{"compound": "nonpolar o-phase (Pbcn) Hf0.5Zr0.5O2 (100) film with 6 layers of metal ions and vacuum on both sides", "system": "indexed with a = 4.9 Å, b = 5.7 Å, c = 5.2 Å, alternating Hf/Zr layers, no adsorbates", "method": "r2SCAN+rVV10", "remark": "not checked against measurements", "average bond length d_avg in cation layer 1 from the surface (mean of both sides of the slab) [Å]": 2.018, "average bond length d_avg in cation layer 2 from the surface (mean of both sides of the slab) [Å]": 2.090, "average bond length d_avg in cation layer 3 from the surface (mean of both sides of the slab) [Å]": 2.089}
{"compound": "freestanding (001)-oriented monoclinic ZrO2 (P21/c) thin film with a thickness of 7 cation layers", "system": "nothing adsorbed on either face", "method": "r2SCAN+rVV10", "remark": "not checked against measurements", "average bond length d_avg in cation layer 1 from the surface (mean of both sides of the slab) [Å]": 2.067, "average bond length d_avg in cation layer 2 from the surface (mean of both sides of the slab) [Å]": 2.130, "average bond length d_avg in cation layer 3 from the surface (mean of both sides of the slab) [Å]": 2.139, "average bond length d_avg in cation layer 4 from the surface (mean of both sides of the slab) [Å]": 2.140}